PBEsol's bands and phonons, by Fröhlich's formula gives antifluorite Li$_{2}$Te [Fm$\bar{3}$m] a Fröhlich coupling α of the more strongly coupled carrier of 1.4. r²SCAN gives Lu$_{2}$IrO$_{6}$ [P312] a volume of 13 Å³ per atom.